Calculated properties

Q: What does r²SCAN give for orthorhombic MoGe2?
A: The heat of formation is -0.1 eV atom⁻¹.

Task: estimate the r²SCAN+U result for BaMnF4 (Cmc21).
Answer: heat of formation -3.6 eV atom⁻¹

Q: What does r²SCAN+rVV10 give for rhombohedral GeAs2Te4 (R-3m, #166) (spin polarisation off)?
A: The heat of formation is 0.0 eV atom⁻¹.

Q: What does r²SCAN give for triclinic TaZnO3 (P-1, #2)?
A: The heat of formation is -2.4 eV atom⁻¹.

Q: What does r²SCAN give for ScRh3Al2 (P-3m1)?
A: The heat of formation is -1.2 eV atom⁻¹.

Q: What does r²SCAN+rVV10 give for monoclinic VRuTe3 (P2_1/m, #11)?
A: The heat of formation is -0.2 eV atom⁻¹.

Task: estimate the r²SCAN+U result for zircon-type CrHoO4.
Answer: heat of formation -2.8 eV atom⁻¹

Q: What does r²SCAN give for monoclinic ordered CdGeAs0.5P1.5 (C2, #5)?
A: The heat of formation is -0.2 eV atom⁻¹.